Computed values

ordered AlP0.5As0.25Sb0.25 (Amm2, No. 38), tellurium dopant on an arsenic site, 1 in 6 by r2SCAN+rVV10 (remark: doubtful) → substitution energy 1.1 eV
Ba2CaRuSe6 (C2/m, No. 12) by r²SCAN → density of states within about 0.4 eV of the Fermi energy 0.535 states/eV per atom, largest local spin magnetic moment μ_spin 0.000 μB
YCo2Ga2 (P4/nmm, No. 129), (100) facet, 8.1 Å film by TM (remark: doubtful) → vacuum work function 4.0 eV
ordered Cd0.75Zn0.25Se0.75Te0.25 (Cm, No. 8), (010) facet, 6.4 Å film by r2SCAN+rVV10 (remark: doubtful: it includes the strain energy of another functional's geometry) → E_surf 0.4 J m⁻²
NaAuPbSe2 (P-1, No. 2), thallium dopant on a lead site, 1 in 6 by optB88-vdW → calculated largest eigenvalue gap in the neighborhood of the Fermi level 0.846 eV, calculated occupied-unoccupied gap 0.000 eV
Si2GeSn (P2/m), (100) surface, 13.3 Å film, hydrogen-capped by r2SCAN+rVV10 → IP 4.3 eV
Sr2MgSb2 (Cmc21, No. 36) by DFT-LDA (remark: doubtful: it includes the strain energy of another functional's geometry) → ΔE_f -1.0 eV atom⁻¹
Cu5Si (P-62m), (10-10) surface, 3.8 Å film by DFT-LDA (remark: doubtful: it includes the strain energy of another functional's geometry) → E_surf 1.9 J m⁻²
LaNiGe (P4/nmm, No. 129), (100) facet, 10.5 Å film by mBEEF → density of states within about 0.2 eV of the Fermi energy 0.804 states/eV per atom
Cu2HfS3 (P21/m, No. 11) by DFT-LDA (remark: doubtful: it includes the strain energy of another functional's geometry) → ΔE_f -1.0 eV atom⁻¹
ordered Mg0.25Cd0.75S0.75Se0.25 (Cm, No. 8), (010) facet, 6.2 Å film by r2SCAN+rVV10 (remark: doubtful: it includes the strain energy of another functional's geometry) → E_surf 0.6 J m⁻²
TiSn3S4Se4 (C2) by HSE → calculated largest eigenvalue gap in the neighborhood of the Fermi level 0.857 eV, calculated occupied-unoccupied gap 0.857 eV
D022 TaAl3 (I4/mmm), Ti substituting for Al (site 1 of 2), 3.7% Ti by HSE → density of states within about 0.4 eV of the Fermi energy 0.166 states/eV per atom
zinc-blende lithium bromide, selenium dopant on a bromine site, 1 in 27 by r²SCAN → cell parameter a 5.851 Å, average distance from the dopant site to its 4 nearest neighbors 2.581 Å, atomic volume change ΔΩ/Ω_0 0.183 %
ordered Al2Se1.5S0.5Te (Cm, No. 8) by r²SCAN → isotropic aggregate V_S 2.326 km s⁻¹, Debye temperature derived from elastic moduli 251.8 K
PuCl3 (P63/m), (0001) surface, 8.3 Å film by GGA-PBEsol → average nearest-neighbor distance 2.700 Å, separation of the film's two opposite outermost atomic planes 9.623 Å, shortest interatomic distance 2.700 Å